Simulation summary

| crystal | space group | theory | result | measured |
|---|---|---|---|---|
| tetragonal Zr3GeO8 | I-42m | HSE06 | calculated band gap 5.73 eV | - |
| monoclinic NaSbO3 | C2/m | r2SCAN | calculated density 4.46 g/cm3; E_coh per atom 4.12 eV atom⁻¹ | NaSbO3 (brizziite, R-3): density 4.82 g/cm³ (specific gravity) |
| Li3Fe2O5 | C2/m | r²SCAN+U | calculated density 4.02 g/cm3 | - |
| TaVC2 | P4/mmm | r2SCAN | calculated band gap 0.00 eV | - |
| orthorhombic Cr2NCl | Pna21 | r2SCAN | calculated density 3.72 g/cm3; E_coh per atom 3.80 eV atom⁻¹; electronic density of states at the Fermi level N(EF) 0.197 per eV per atom | - |
| Ba4CoRe2O12 | R-3m | r2SCAN | V/N 13.7 Å³/atom | - |
| LaRhIn | P-62m | r2SCAN | bulk modulus B 91 GPa | - |
| monoclinic LiAgTe2F10 | C2 | DD-r²SCANH with spin-orbit coupling | Eg^dir − Eg (DD-r2SCANH) 0.00 eV | - |
| monoclinic Na2FePtO4(OH) | C2/m | r²SCAN+U | V/N 10.8 Å³/atom | - |
| orthorhombic CsCuS2 | Cmcm | PBE | calculated density 3.08 g/cm3; signed distance to the hull of all other phases (positive above) 48 meV per atom; E_coh per atom 3.18 eV atom⁻¹ | - |
| tetragonal CuAlSnSe4 | I-4 | HSEsol | calculated smallest direct gap 1.68 eV; calculated density 5.12 g/cm3; signed distance to the hull of all other phases (positive above) 12 meV per atom | - |
| tetragonal Cu2MgZrSe4 | I-42m | PBE | V/N 24.6 Å³/atom | - |